[WC] As1 Co4 Ni4 P3 in #107 (remark: doubtful: the average over energy may be far from the value at the Fermi level itself, and can even change the other way): electronic density of states near the Fermi level (within about 0.4 eV) = 0.399 states/eV per atom
[HSE06] Sr3La3AlGa2Si3 in C2: electronic density of states near the Fermi level (within about 0.4 eV) = 0.408 states/eV per atom
[r2SCAN+rVV10] In1 Ni1 O2 in #12: electronic density of states near the Fermi level (within about 0.4 eV) = 0.424 states/eV per atom, spin polarisation of the electronic states near the Fermi level = 93.84 %, largest atomic spin magnetic moment = 1.031 μB
[r2SCAN] Al1 Bi1 S2 in #15: electronic density of states near the Fermi level (within about 0.4 eV) = 0.099 states/eV per atom
[PBEsol+SOC] Fe3 Pt6 Sc2 Zr1 in #12: electronic density of states near the Fermi level (within about 0.4 eV) = 0.742 states/eV per atom, largest atomic spin magnetic moment = 2.547 μB, magnitude of the largest atomic orbital magnetic moment = 0.075 μB
[r2SCAN] ordered Zr0.5Ti0.5 in #164, SL with (m, n) = (4, 4): electronic density of states near the Fermi level (within about 0.4 eV) = 1.210 states/eV per atom
[HSE06] Cd1 Cu1 Mg1 Se4 Zn1 in #82: electronic density of states near the Fermi level (within about 0.4 eV) = 0.510 states/eV per atom, MgCuZn2Se4–MgCuCd2Se4 mixing energy (I-42m endmembers as reference) = 1.620 meV/atom
[r2SCAN] Al4 Mo1 Nb7 in #139: electronic density of states near the Fermi level (within about 0.4 eV) = 0.720 states/eV per atom
[HSEsol] Fe2 Pd1 Ti3 in #123: electronic density of states near the Fermi level (within about 0.4 eV) = 0.329 states/eV per atom
[LDA] half-Heusler MgCuSn: electronic density of states near the Fermi level (within about 0.4 eV) = 0.347 states/eV per atom
[r2SCAN+D3(BJ)] Mo3 Nb1 S8 in #160: electronic density of states near the Fermi level (within about 0.4 eV) = 0.319 states/eV per atom, highest Γ-point phonon frequency of the simulation cell = 421.3 cm⁻¹
[r2SCAN] Ag2 O1 in #62: electronic density of states near the Fermi level (within about 0.4 eV) = 0.210 states/eV per atom
[r2SCAN] Au4 La1 Pd6 Sr1 in #71 (remark: doubtful: the average over energy may be far from the value at the Fermi level itself, and can even change the other way): electronic density of states near the Fermi level (within about 0.4 eV) = 0.427 states/eV per atom
[r2SCAN] Cu2 In6 La1 Y1 in #38: electronic density of states near the Fermi level (within about 0.4 eV) = 0.284 states/eV per atom, highest Γ-point phonon frequency of the simulation cell = 231.3 cm⁻¹, LaCuIn3–YCuIn3 mixing energy (I4mm endmembers as reference) = 4.923 meV/atom
[HSE06] Hf1 N2 V1 in #174, using the NbVN2 cell parameters: electronic density of states near the Fermi level (within about 0.4 eV) = 0.450 states/eV per atom
[HSE12] Ba1 Hf1 P2 Rh1 in #22: electronic density of states near the Fermi level (within about 0.4 eV) = 0.274 states/eV per atom
[vdW-DF3-opt2] Bi3 Ga5 In1 P3 in #156: electronic density of states near the Fermi level (within about 0.4 eV) = 0.230 states/eV per atom
[LDA] As1 B2 Ga1 N2 in #156, using the GaB2N2P cell parameters: electronic density of states near the Fermi level (within about 0.4 eV) = 0.135 states/eV per atom
[WC] As1 Cd1 Sb1 in #160: electronic density of states near the Fermi level (within about 0.4 eV) = 0.393 states/eV per atom
[r2SCAN] FeTaSe3 in P21/m (remark: not the ground state): electronic density of states near the Fermi level (within about 0.4 eV) = 0.379 states/eV per atom, spin polarisation of the electronic states near the Fermi level = -59.71 %, largest atomic spin magnetic moment = 2.981 μB
[r2SCAN+SOC] Cr2 V3 W7 in #71, +3.6% isotropic strain within the (100) plane: electronic density of states near the Fermi level (within about 0.4 eV) = 0.525 states/eV per atom
[HSE06+D3(BJ)] ordered PtSe1.2Te0.8 in #156, at 2 GPa: electronic density of states near the Fermi level (within about 0.4 eV) = 0.240 states/eV per atom
[MS2] ordered Ta0.5Nb0.5N in #189: electronic density of states near the Fermi level (within about 0.4 eV) = 0.076 states/eV per atom
[MS2] Ag5 Sn1 in #10: electronic density of states near the Fermi level (within about 0.4 eV) = 0.294 states/eV per atom